First-principles data

Compound  Case  Method  Remark  Result
decomposition CH3OH* → CH3* + OH* at 1.7 PhEt nm⁻² precoverage on Mo(110)  1.75 nm² cell, PhEt: ethylbenzene  harmonic transition-state theory on optB88-vdW//rev-vdW-DF2  the same calculation in rev-vdW-DF2 missed its lab check on clean surfaces' barriers; the search may have missed a lower arrangement of the layer  log10 k_fwd (s⁻¹) at 200 °C 4.3; log10 k_fwd (s⁻¹) at 300 °C 5.9; log10 k_fwd (s⁻¹) at 400 °C 7.1; log10 of the reverse rate constant in s⁻¹ at 300 °C, per site at unit coverages -10.8; log₁₀ of the reaction probability per gas-surface collision at 300 °C, without blocking by the layer -4.7
the reaction PH3* → PH2* + H* on Mo/Si-terminated tetragonal MoSi2(110)  -  harmonic transition-state theory on rev-vdW-DF2  this method missed its lab check on barriers  log10 k_fwd (s⁻¹) at 200 °C 4.3; log10 k_fwd (s⁻¹) at 300 °C 5.7; log10 k_fwd (s⁻¹) at 400 °C 6.6; log10 of the reverse rate constant in s⁻¹ at 300 °C, per site at unit coverages 6.7; log10 of the reactive sticking probability at 300 °C 0.0
the reaction Ni(acac)* → Ni(CH3C(O)CHC(CH2)O)* + H* on Al-terminated NiAl(100)  acac: acetylacetonate  harmonic transition-state theory on optB88-vdW//rev-vdW-DF2  the same calculation in rev-vdW-DF2 missed its lab check on barriers  log10 k_fwd (s⁻¹) at 200 °C 5.9; log10 k_fwd (s⁻¹) at 300 °C 7.0; log10 k_fwd (s⁻¹) at 400 °C 7.8; log10 of the reverse rate constant in s⁻¹ at 300 °C, per site at unit coverages -1.1
reaction CoCp(CO)2* → CoCp(CO)* + CO* on Co/Si-terminated CoSi(100) precovered with 6.4 Cl per nm²  1.56 nm² cell  harmonic transition-state theory on optB88-vdW//rev-vdW-DF2  the same calculation in rev-vdW-DF2 missed its lab check on clean surfaces' barriers; the surface itself rearranges; the layer rearranges into a higher form than its reference, and a lower one may exist; the barrier may be too high, as the path starts above the reactants' lowest state; may be too fast, as any rise to the separated fragments isn't counted  log10 k_fwd (s⁻¹) at 200 °C 1.2; log10 k_fwd (s⁻¹) at 300 °C 3.3; log10 k_fwd (s⁻¹) at 400 °C 4.7
dissociation SiHCl3* → SiCl3* + H* on the mixed Ru/Si-terminated RuSi(110) surface (CsCl structure) precovered with 2.1 tmm per nm²  0.97 nm² cell, tmm: trimethylenemethane  harmonic transition-state theory on RPBE//rev-vdW-DF2  it may split as it lands; a lower path may have been missed; may be too fast, as any rise to the separated fragments isn't counted; the reactant is unbound in this method, so this means little  log10 k_fwd (s⁻¹) at 200 °C 7.0; log10 k_fwd (s⁻¹) at 300 °C 7.9; log10 k_fwd (s⁻¹) at 400 °C 8.5
reaction Ni(dmap)2* → Ni(dmap)* + dmap* on Ni/Si-terminated NiSi(111) precovered with 10.4 O per nm²  1.54 nm² cell, dmap: 1-dimethylamino-2-propoxide  harmonic transition-state theory on rev-vdW-DF2  this method missed its lab check on clean surfaces' barriers; the surface itself rearranges; the layer rearranges into a lower form than its reference; an adsorbed state may be short-lived; the layer has a lower arrangement that the search missed; the barrier may be far too high, as the path may not begin at the reactant's lowest pose; counts from the reactant's rearranged layer; the top may be too high, as its layer is in a higher form than the reactant's; may include a further rebuilding of the surface; a lower path may have been missed  log10 k_fwd (s⁻¹) at 200 °C -3.9; log10 k_fwd (s⁻¹) at 300 °C -1.0; log10 k_fwd (s⁻¹) at 400 °C 1.1
dissociation of adsorbed CH2NH to adsorbed CH2 and NH on Si-terminated HfSi(210) (lattice constants b < c < a)  -  harmonic transition-state theory on r²SCAN+rVV10//rev-vdW-DF2  the same calculation in rev-vdW-DF2 missed its lab check on barriers  log10 k_fwd (s⁻¹) at 200 °C 0.1; log10 k_fwd (s⁻¹) at 300 °C 2.5; log10 k_fwd (s⁻¹) at 400 °C 4.2; log10 of the reverse rate constant in s⁻¹ at 300 °C, per site at unit coverages -9.3; log10 of the reactive sticking probability at 300 °C 0.0
breakdown of CHOH already adsorbed on Al/Ru-terminated RuAl(110) into CH* and OH*  -  harmonic transition-state theory on rev-vdW-DF2  this method missed its lab check on barriers  log10 k_fwd (s⁻¹) at 200 °C 12.9; log10 k_fwd (s⁻¹) at 300 °C 12.9; log10 k_fwd (s⁻¹) at 400 °C 13.0; log10 of the reverse rate constant in s⁻¹ at 300 °C, per site at unit coverages 1.9
reaction Ir(EtCp)(cod)* → Ir(cod)* + (EtCp)* on Ir(211) precovered with 1.1 (EtCp) per nm²  1.82 nm² cell, cod: 1,5-cyclooctadiene  harmonic transition-state theory on rev-vdW-DF2  this method missed its lab check on clean surfaces' barriers; the layer rearranges into a higher form than its reference, and a lower one may exist; an adsorbate's ring lies on the surface, and has nearly left its metal; the barrier may be far too high, as the path may not begin at the reactant's lowest pose; the search may have missed a lower arrangement of the layer; the path may rise further; only an estimate, as no saddle converged; may be too fast, as any rise to the separated fragments isn't counted  log10 k_fwd (s⁻¹) at 200 °C -19.2; log10 k_fwd (s⁻¹) at 300 °C -13.1; log10 k_fwd (s⁻¹) at 400 °C -8.9
dissociation of TaF5* into TaF4* and F* on the Si-terminated TaSi2(10-12) surface precovered with 11.8 Si atoms/nm²  1.53 nm² cell  harmonic transition-state theory on r²SCAN+rVV10//rev-vdW-DF2  the same calculation in rev-vdW-DF2 missed its lab check on clean surfaces' barriers; may be too fast, as any rise to the separated fragments isn't counted  log10 k_fwd (s⁻¹) at 200 °C 11.3; log10 k_fwd (s⁻¹) at 300 °C 11.4; log10 k_fwd (s⁻¹) at 400 °C 11.4; log10 of the reactive sticking probability at 300 °C 0.0
Al(CH3O)I2* → Al(CH3O)I* + I* over the clean Al-terminated D023-ZrAl3(110) surface  -  harmonic transition-state theory on RPBE//rev-vdW-DF2  -  log10 k_fwd (s⁻¹) at 200 °C 11.9; log10 k_fwd (s⁻¹) at 300 °C 12.0; log10 k_fwd (s⁻¹) at 400 °C 12.0; log10 of the reverse rate constant in s⁻¹ at 300 °C, per site at unit coverages 10.6; log10 of the reactive sticking probability at 300 °C 0.0
Si3H8* + F* → SiH3SiH2SiH2* + HF* step on Si-terminated NbSi2(10-12) bearing a F precoverage of 16.3 atoms per nm²  1.53 nm² cell  harmonic transition-state theory on r²SCAN+rVV10//rev-vdW-DF2  the same calculation in rev-vdW-DF2 missed its lab check on clean surfaces' barriers; the surface itself rearranges; the layer rearranges into a lower form than its reference; it may split as it lands; the layer rearranges into a higher form than its reference, and a lower one may exist; the layer has a lower arrangement that the search missed; may include a further rebuilding of the surface  log10 k_fwd (s⁻¹ per site, unit coverages) at 200 °C -7.0; log10 k_fwd (s⁻¹ per site, unit coverages) at 300 °C -3.7; log10 k_fwd (s⁻¹ per site, unit coverages) at 400 °C -1.4
the reaction H2* → 2 H* on Rh(111) precovered with 2.5 (MeCp) per nm²  1.57 nm² cell  harmonic transition-state theory on r²SCAN+rVV10//rev-vdW-DF2  the same calculation in rev-vdW-DF2 missed its lab check on clean surfaces' barriers; an adsorbed state may be short-lived; only a state on top of the layer, and a chemisorbed one may have been missed; it may split as it lands; no saddle, as the path falls straight to the products; the slab's lower magnetic state isn't used  log10 k_fwd (s⁻¹) at 200 °C 12.6; log10 k_fwd (s⁻¹) at 300 °C 12.2; log10 k_fwd (s⁻¹) at 400 °C 11.9
elementary step Si2H6* → SiH3SiH2* + H* on Si-covered Ru(10-15) with 5.9 preadsorbed Si atoms per nm²  1.35 nm² cell  harmonic transition-state theory on RPBE//rev-vdW-DF2  an adsorbate has partly split; an adsorbed state may be short-lived; it may split as it lands  log10 k_fwd (s⁻¹) at 200 °C 13.0; log10 k_fwd (s⁻¹) at 300 °C 13.1; log10 k_fwd (s⁻¹) at 400 °C 13.1
the reaction Cu(CF2C(O)CHC(CF3)O)(hfac)* → Cu(CF2C(O)CHC(CF3)O)* + hfac* on Al/Cu-terminated η2-CuAl(001) (axes b < c < a)  hfac: hexafluoroacetylacetonate  harmonic transition-state theory on rev-vdW-DF2  this method missed its lab check on barriers; only an estimate, as no saddle converged; further bonds break past the saddle  log10 k_fwd (s⁻¹) at 200 °C 9.0; log10 k_fwd (s⁻¹) at 300 °C 9.7; log10 k_fwd (s⁻¹) at 400 °C 10.2; log10 of the reverse rate constant in s⁻¹ at 300 °C, per site at unit coverages 4.0
breakdown of Co(CH2CHCH2)(CO)3 already adsorbed on Co/Si-terminated CoSi2(110) into Co(CO)3* and CH2CHCH2*  -  harmonic transition-state theory on optB88-vdW//rev-vdW-DF2  the same calculation in rev-vdW-DF2 missed its lab check on barriers; an adsorbed state has a lower form, perhaps behind a barrier; the path may rise further; only an estimate, as no saddle converged; further bonds break past the saddle  log10 k_fwd (s⁻¹) at 200 °C 11.3; log10 k_fwd (s⁻¹) at 300 °C 11.4; log10 k_fwd (s⁻¹) at 400 °C 11.6
decomposition of Si3H8* to SiH3SiH2SiH2* + H* over silicon-terminated Mo3Si(110) with preadsorbed bromine (7.4 atoms/nm²)  1.35 nm² cell  harmonic transition-state theory on optB88-vdW//rev-vdW-DF2  the same calculation in rev-vdW-DF2 missed its lab check on clean surfaces' barriers; it may split as it lands; the layer rearranges into a higher form than its reference, and a lower one may exist; only an estimate, as no saddle converged  log10 k_fwd (s⁻¹) at 200 °C -3.2; log10 k_fwd (s⁻¹) at 300 °C -0.7; log10 k_fwd (s⁻¹) at 400 °C 1.0
reaction HCl* → Cl* + H* on Al/Rh-terminated RhAl(110) precovered with 7.9 P per nm²  1.01 nm² cell  harmonic transition-state theory on r²SCAN+rVV10//rev-vdW-DF2  the same calculation in rev-vdW-DF2 missed its lab check on clean surfaces' barriers; the layer has a lower arrangement that the search missed; the surface itself rearranges; the search may have missed a lower arrangement of the layer  log10 k_fwd (s⁻¹) at 200 °C 12.0; log10 k_fwd (s⁻¹) at 300 °C 11.9; log10 k_fwd (s⁻¹) at 400 °C 11.9; log10 of the reactive sticking probability at 300 °C -0.1
dissociation of TaI2* into TaI* and I* on the Al-terminated Al3Ta(110) surface precovered with 17.2 Al atoms/nm²  1.4 nm² cell  harmonic transition-state theory on rev-vdW-DF2  this method missed its lab check on clean surfaces' barriers; the surface itself rearranges; an adsorbed state may be short-lived  log10 k_fwd (s⁻¹) at 200 °C 9.3; log10 k_fwd (s⁻¹) at 300 °C 10.0; log10 k_fwd (s⁻¹) at 400 °C 10.4
cyclo[CCCH2CHCCHCH2CH]_ads → cyclo[CCCHCH2CHCCHCH]_ads + H_ads at the platinum (111) surface  -  harmonic transition-state theory on r²SCAN+rVV10//rev-vdW-DF2  the same calculation in rev-vdW-DF2 missed its lab check on barriers  log10 k_fwd (s⁻¹) at 200 °C 3.2; log10 k_fwd (s⁻¹) at 300 °C 5.0; log10 k_fwd (s⁻¹) at 400 °C 6.3; log10 of the reverse rate constant in s⁻¹ at 300 °C, per site at unit coverages 3.3
reaction Al(CH3)3* → Al(CH3)2* + CH3* on Al-terminated γ-TiAl(110) precovered with 4.4 N(CH3)2 per nm²  1.37 nm² cell  harmonic transition-state theory on rev-vdW-DF2  this method missed its lab check on clean surfaces' barriers; an adsorbed state may be short-lived; it may split as it lands; the saddle has no imaginary mode on a rigid slab; the layer rearranges into a higher form than its reference, and a lower one may exist  log10 k_fwd (s⁻¹) at 200 °C -5.8; log10 k_fwd (s⁻¹) at 300 °C -3.2; log10 k_fwd (s⁻¹) at 400 °C -1.3
Cu(acac)2* → Cu(acac)* + acac* step on θ-phase CuAl2(001), Al-terminated, bearing 5.5 adsorbed C2H5 per nm²  1.83 nm² cell, acac: acetylacetonate  harmonic transition-state theory on rev-vdW-DF2  this method missed its lab check on clean surfaces' barriers; the surface itself rearranges; the layer rearranges into a higher form than its reference, and a lower one may exist; an adsorbed state may be short-lived; it may split as it lands; may be too fast, as any rise to the separated fragments isn't counted  log10 k_fwd (s⁻¹) at 200 °C 12.8; log10 k_fwd (s⁻¹) at 300 °C 13.0; log10 k_fwd (s⁻¹) at 400 °C 13.1
the reaction Mo(NH2)(PF3)* → Mo(PF3)* + NH2* on Mo/N-terminated β-Mo2N(001)  -  harmonic transition-state theory on r²SCAN+rVV10//rev-vdW-DF2  the same calculation in rev-vdW-DF2 missed its lab check on barriers; only an estimate, as no saddle converged  log10 k_fwd (s⁻¹) at 200 °C 6.2; log10 k_fwd (s⁻¹) at 300 °C 7.4; log10 k_fwd (s⁻¹) at 400 °C 8.3
Cl loss from cyclic CH(SiCl)CHCHCHCH* to cyclic CH(Si)CHCHCHCH* and adsorbed Cl on Si-terminated Mo5Si3(110)  -  harmonic transition-state theory on optB88-vdW//rev-vdW-DF2  the same calculation in rev-vdW-DF2 missed its lab check on barriers  log10 k_fwd (s⁻¹) at 200 °C 4.0; log10 k_fwd (s⁻¹) at 300 °C 5.5; log10 k_fwd (s⁻¹) at 400 °C 6.5; log10 of the reverse rate constant in s⁻¹ at 300 °C, per site at unit coverages 3.6
Al(C2H5)3Cl* → Al(C2H5)3* + Cl* on the Al-terminated Ni2Al3(10-11) surface  -  harmonic transition-state theory on rev-vdW-DF2  this method missed its lab check on barriers; no saddle, and the path may rise further; a reactant or product has no intact minimum  log10 k_fwd (s⁻¹) at 200 °C 8.6; log10 k_fwd (s⁻¹) at 300 °C 9.6; log10 k_fwd (s⁻¹) at 400 °C 10.3
reaction Ni(tmeda)Cl2* + O* → Ni(CH3N(CH3)CH2CHN(CH3)CH3)Cl2* + OH* on Ni(111)  tmeda: tetramethylethylenediamine  harmonic transition-state theory on optB88-vdW//rev-vdW-DF2  the same calculation in rev-vdW-DF2 missed its lab check on barriers; the barrier may be far too high, as the path may not begin at the reactant's lowest pose; only an estimate, as no saddle converged  log10 k_fwd (s⁻¹ per site, unit coverages) at 200 °C -6.7; log10 k_fwd (s⁻¹ per site, unit coverages) at 300 °C -3.4; log10 k_fwd (s⁻¹ per site, unit coverages) at 400 °C -1.0; log10 of the reverse rate constant in s⁻¹ at 300 °C, per site at unit coverages -7.4
dissociation of adsorbed H2O into adsorbed OH and H on O-covered, Si-terminated tetragonal WSi2(112) (14.5 O nm⁻²)  1.24 nm² cell  harmonic transition-state theory on RPBE//rev-vdW-DF2  the surface itself rearranges; the layer rearranges into a higher form than its reference, and a lower one may exist; the layer has a lower arrangement that the search missed; may include a further rebuilding of the surface; only an estimate, as no saddle converged  log10 k_fwd (s⁻¹) at 200 °C 0.4; log10 k_fwd (s⁻¹) at 300 °C 2.7; log10 k_fwd (s⁻¹) at 400 °C 4.3
dmap(ads) + CH3CH2OH(ads) → Hdmap(ads) + CH3CH2O(ads) on Cu(111)  Hdmap: 1-dimethylamino-2-propanol, dmap: 1-dimethylamino-2-propoxide  harmonic transition-state theory on RPBE//rev-vdW-DF2  -  log10 k_fwd (s⁻¹ per site, unit coverages) at 200 °C 10.4; log10 k_fwd (s⁻¹ per site, unit coverages) at 300 °C 10.6; log10 k_fwd (s⁻¹ per site, unit coverages) at 400 °C 10.7; log10 of the reverse rate constant in s⁻¹ at 300 °C, per site at unit coverages 10.9
reaction TiCpCl3* + SiH3* → TiCpCl2* + SiH3Cl* on Si/Ti-terminated Ti5Si3(0001)  -  harmonic transition-state theory on rev-vdW-DF2  this method missed its lab check on barriers; the program warned about an electronic state  log10 k_fwd (s⁻¹ per site, unit coverages) at 200 °C -10.1; log10 k_fwd (s⁻¹ per site, unit coverages) at 300 °C -6.1; log10 k_fwd (s⁻¹ per site, unit coverages) at 400 °C -3.3
the reaction Ta(CH3O)(NH2)* → Ta(CH3O)* + NH2* on N-terminated ε-TaN(10-11)  -  harmonic transition-state theory on RPBE//rev-vdW-DF2  -  log10 k_fwd (s⁻¹) at 200 °C 6.3; log10 k_fwd (s⁻¹) at 300 °C 7.5; log10 k_fwd (s⁻¹) at 400 °C 8.3; log10 of the reverse rate constant in s⁻¹ at 300 °C, per site at unit coverages 6.4
reaction Ir(C2H4)2(Cp)* → Ir(C2H4)2* + (Cp)* on Si-terminated IrSi(011) (axes b < a < c)  -  harmonic transition-state theory on r²SCAN+rVV10//rev-vdW-DF2  the same calculation in rev-vdW-DF2 missed its lab check on barriers; the barrier may be far too high, as the path may not begin at the reactant's lowest pose; DFT didn't follow the whole path  log10 k_fwd (s⁻¹) at 200 °C 2.6; log10 k_fwd (s⁻¹) at 300 °C 4.6; log10 k_fwd (s⁻¹) at 400 °C 6.0; log10 of the reverse rate constant in s⁻¹ at 300 °C, per site at unit coverages -9.5; log10 of the reactive sticking probability at 300 °C 0.0